Formula, System, Theory, Remark, ¹⁷O NMR quadrupolar coupling parameter C_Q [MHz], Asymmetry parameter of the nuclear quadrupole interaction
amorphous InGaZnO_x (In/Ga/Zn molar ratio 2/1/3), "O atom (bonded to 2 In and 1 Ga; 2.95 Å from the defect) at an O vacancy holding one H (charge -1; as H on metal; the missing O was bonded to 2 In, 1 Ga and 1 Zn; nearest metals In at 1.8 Å, In at 2.2 Å, Ga at 2.4 Å, Zn at 2.8 Å and Zn at 3.4 Å)", r2SCAN, "such values missed their lab check; a learned potential made the glass; it may ionize in a larger cell; metals trap two of the electrons, and in HSE06 such forms are almost never as stable as charge +1; includes a lasting rearrangement of the glass; the sign means little, as η is near 1", 4.74, 0.92